Computed values

| Crystal | Space group | Case | Functional | Result |
|---|---|---|---|---|
| Tc3Li4NaO13 | #173 | without spin polarization | DFT (r2SCAN) | volume 14.8 A^3/atom |
| As2P2Te | #19 | - | DFT (r2SCAN) | theoretical density 3.91 g/cm3; cohesive energy 2.92 eV per atom |